Simulation summary

When a Hf-for-Ca substitution (site 2 of 3) in ordered Sr0.5Ca2.5Mg2 (#123) (1 in 20) is calculated with mBEEF (remark: doubtful: it includes the strain energy of another functional's geometry), the substitution energy is 1.89 eV.